CuAu-ordered InGaSb2 by LDA -> bulk modulus B 51 GPa
Al4As3P in Cm by PET-OMat-S (machine-learned potential) -> bulk modulus B 69 GPa
Pd3Au2CuSn6 in P-3m1, no. 164 by SevenNet-0 (machine-learned potential) -> bulk modulus B 83 GPa
In3GaAs2Sb2 in Fmm2, no. 42 by PET-MAD-S 1.6 (machine-learned potential) -> bulk modulus B 50 GPa
PdNiGe2 in P21/m by PET-OMat-S (machine-learned potential) -> bulk modulus B 124 GPa
Ga4AlAs5 in Imm2, no. 44 by PET-OMAD-S (machine-learned potential) -> bulk modulus B 64 GPa
HfTaC2 in P4/mmm by PET-OMat-S (machine-learned potential) -> bulk modulus B 271 GPa
Ge7C in P-43m by GGA-PBE -> bulk modulus B 73 GPa
SnSiC2 in P3m1, no. 156 by MACE-MPA-0+D3(BJ) (machine-learned potential) -> bulk modulus B 175 GPa
HfZrTa2Nb2N6 in Cm, no. 8 by MACE-MPA-0 (machine-learned potential) -> bulk modulus B 317 GPa
BaSrHfTiO6 in Pmm2, no. 25 by SevenNet-0 (machine-learned potential) -> bulk modulus B 135 GPa
Ca3CoTiO6 in R-3c by rigid-ion Morse (force field) -> bulk modulus B 113 GPa
Pb2SSe in C2/m by LDA -> bulk modulus B 62 GPa
Li2MgBi in P4/mmm, no. 123 by r²SCAN -> bulk modulus B 33 GPa
TaNb3 in Fm-3m by PET-MAD-S 1.6 (machine-learned potential) -> bulk modulus B 112 GPa
Cd2Zn3S3Se2 in R3m, no. 160 by PET-OMat-S (machine-learned potential) -> bulk modulus B 56 GPa